crystal  system  theory  electron work function [eV]
Mn2 S6 Ti1  neutral S vacancy (next to 2 Mn and 1 Ti) in a sheet, 27-atom cell  DFT (PBEsol)  5.65